Q: What does MACE-MPA-0+D3(BJ) (machine-learned potential) give for Zr2SnGeSi2N8 [Pm] (remark: doubtful: the cell and its end members may not have kept one structure)?
A: The ΔE_mix vs. Pm Sn3GeSi2N8 and Pm Zr3GeSi2N8 is 10.31 meV per atom.

Q: What does LDA give for ZrSn2GeSi2N8 [Pm] (remark: doubtful: it includes the strain energy of another functional's geometry)?
A: The ΔE_mix vs. Pm Sn3GeSi2N8 and Pm Zr3GeSi2N8 is 14.07 meV per atom.